[DFT (PBEsol)] Al1 As5 B1 Ga3 (Cm): lowest optical phonon frequency at Γ (imaginary shown as negative) = 67.18 cm^-1
[rVV10] Pt4 S3 Se3 Te2 (Cm): lowest optical phonon frequency at Γ (imaginary shown as negative) = 33.33 cm^-1
[PET-OMat-S (machine-learned potential)] Au1 In2 La3 Mg3 (P-62m): lowest optical phonon frequency at Γ (imaginary shown as negative) = 54.39 cm^-1
[PET-MAD-S 1.6 (machine-learned potential)] Ag2 Ge1 Hg1 Se1 Te3 (Cm): lowest optical phonon frequency at Γ (imaginary shown as negative) = 22.17 cm^-1
[DFT (PBEsol)] Hf3 N4 Sc2 (P-3m1): lowest optical phonon frequency at Γ (imaginary shown as negative) = 64.84 cm^-1
[PET-OMat-S (machine-learned potential)] Co2 Fe3 Ni2 (R3m): lowest optical phonon frequency at Γ (imaginary shown as negative) = 19.81 cm^-1
[MACE-MPA-0 (machine-learned potential)] Mo1 N4 Ta3 (P2/m): lowest optical phonon frequency at Γ (imaginary shown as negative) = 49.34 cm^-1
[EAM (force field)] Al4 Cu1 (R-3m): lowest optical phonon frequency at Γ (imaginary shown as negative) = 85.31 cm^-1
[DFT (PBEsol)] Al2 Ga3 In1 P6 (C2): lowest optical phonon frequency at Γ (imaginary shown as negative) = 81.19 cm^-1
[MACE-MPA-0 (machine-learned potential)] LiZnPO4 (I-4): lowest optical phonon frequency at Γ (imaginary shown as negative) = 166.4 cm^-1
[PET-MAD-S 1.6 (machine-learned potential)] Nb1 Ru4 Ti3 (P4/mmm): lowest optical phonon frequency at Γ (imaginary shown as negative) = 74.46 cm^-1
[PET-MAD-S 1.6 (machine-learned potential)] Al7 In6 (R-3m): lowest optical phonon frequency at Γ (imaginary shown as negative) = 24.55 cm^-1